r2SCAN predicts that Mg6Ag5Sn (Immm) has a reflectance (450 nm) of 80 %, a reflectance (550 nm) of 80 %, a reflectance (633 nm) of 78 % and a reflectance (650 nm) of 77 %.
r2SCAN predicts that Ti4BN2 (Cmcm) has a reflectance (450 nm) of 47 %, a reflectance (550 nm) of 46 %, a reflectance (633 nm) of 50 % and a reflectance (650 nm) of 51 %.
r2SCAN gives LaAuZn2 (Cmcm) a reflectance (450 nm) of 55 %, a reflectance (550 nm) of 61 %, a reflectance (633 nm) of 56 % and a reflectance (650 nm) of 56 %.
r2SCAN predicts that CaSc2Ga3 (P4/mmm) has a reflectance (450 nm) of 55 %, a reflectance (550 nm) of 57 %, a reflectance (633 nm) of 55 % and a reflectance (650 nm) of 54 %.
r2SCAN predicts that Sr2Au3In6 (P-62m) has a reflectance (450 nm) of 58 %, a reflectance (550 nm) of 59 %, a reflectance (633 nm) of 61 % and a reflectance (650 nm) of 62 %.
r2SCAN predicts that Ca3Pd4Ge4 (I-43m) has a reflectance (450 nm) of 44 %, a reflectance (550 nm) of 53 %, a reflectance (633 nm) of 53 % and a reflectance (650 nm) of 53 %.
r2SCAN gives YPd6Zn (P4/mmm) a reflectance (450 nm) of 57 %, a reflectance (550 nm) of 52 %, a reflectance (633 nm) of 47 % and a reflectance (650 nm) of 48 %.
r2SCAN predicts that Ca2Rh4SnSb3 (P-4m2) has a reflectance (450 nm) of 39 %, a reflectance (550 nm) of 48 %, a reflectance (633 nm) of 57 % and a reflectance (650 nm) of 58 %.
r2SCAN predicts that Y2ZnAl (Fm-3m) has a reflectance (450 nm) of 54 %, a reflectance (550 nm) of 56 %, a reflectance (633 nm) of 54 % and a reflectance (650 nm) of 54 %.
r2SCAN predicts that Sc2CoAuGa4 (Amm2) has a reflectance (450 nm) of 53 %, a reflectance (550 nm) of 52 %, a reflectance (633 nm) of 54 % and a reflectance (650 nm) of 54 %.
r2SCAN predicts that Y4GeSiC (Cmcm) has a reflectance (450 nm) of 40 %, a reflectance (550 nm) of 47 %, a reflectance (633 nm) of 46 % and a reflectance (650 nm) of 46 %.
r2SCAN gives Ti2AlSn3 (Amm2) a reflectance (450 nm) of 51 %, a reflectance (550 nm) of 52 %, a reflectance (633 nm) of 51 % and a reflectance (650 nm) of 51 %.